Computed values

r2SCAN+rVV10 run on CaTiO₃–CaZrO₃ perovskite superlattice with (111) orientation, 2/2 cation-layer stacking, stress-free Pc structure (remark: not checked against measurements) finished: effective coordination number of Ti = 6, largest displacement of Ti from its ideal site = 0.03 Å, mean bond length of Zr = 2.080 Å, shortest bond of Zr = 2.055 Å, effective coordination number of Zr = 6, largest displacement of Zr from its ideal site = 0.04 Å
r2SCAN+rVV10 run on SrTiO₃–SrHfO₃ perovskite superlattice with (001) orientation, 3/1 cation-layer stacking, stress-free Pc structure (remark: not checked against measurements; its symmetry isn't settled) finished: effective coordination number of Ti = 5.7, largest displacement of Ti from its ideal site = 0.14 Å, mean bond length of Hf = 2.055 Å, shortest bond of Hf = 2.036 Å, effective coordination number of Hf = 6, largest displacement of Hf from its ideal site = 0.03 Å
r2SCAN+rVV10 run on antipolar orthorhombic (Pbca) HfO2 with Ti on 12.5% of the cation sites, clamped to the polar phase's (111) plane at 0% biaxial strain, in its own lowest orientation, one quasi-random Hf28Ti4O64 cell finished: effective coordination number of Ti = 6.5, mean bond length of Ti = 2.044 Å, effective coordination number of Hf = 6.9, mean bond length of Hf = 2.131 Å, effective coordination number of O = 3.4, mean bond length of O = 2.116 Å